Simulation summary

Task: estimate the LDA result for BaVO₃ (Pm3̄m) (+1.5% strain applied along the [111] axis) (remark: doubtful).
Answer: net spin moment 0.00 μB per atom